Simulation summary

crystal & system & functional & remark & surface binding energy of the solute relative to a substitutional site in bulk Rh, negative for binding, for the site inherited from the cleaved boundary [eV] \\
\hline
S at the Σ7 (321)[-111] symmetric tilt grain boundary in fcc Rh & one solute atom per 0.81 nm² & r2SCAN & not checked against measurements; a lower, rearranged form isn't counted; the host has moments that may be an artifact & -3.49 \\